DFT results

Q: What does PBEsol give for a periodically ordered alloy containing 1 O_N per 8 N lattice sites in AlN (aluminum nitride) in P6₃mc, hexagonal (wurtzite, uncharged Al₈N₇O cell with P1 symmetry, tension along [0001] under otherwise stress-free conditions) (remark: not checked against measurements; may be of another magnetic state; the cell distorts with no load, and only one orientation of that was followed; a metastable form, as the cell has a lower one with no load; earlier instabilities weren't tested)?
A: The change in the ideal tensile strength from the pure host's is -32.0 %.